When the Σ3 [1-10] (441)/(225) asymmetrical tilt grain boundary in bcc tungsten is calculated with r2SCAN meta-GGA, the shortest W–W interatomic distance is 2.49 Å.